## CHCCCHO* → CHCCCO* + H* on Ir(100)
optB88-vdW//rev-vdW-DF2 results
remark: not checked against measurements
reaction energy (each species adsorbed separately): -0.14 eV

## the reaction HCOOH* → HCOO* + H* on Rh(111) precovered with 3.0 CH2CHCH2 per nm², 1.01 nm² cell
rev-vdW-DF2 results
remark: not checked against measurements
reaction energy (each species adsorbed separately): -0.79 eV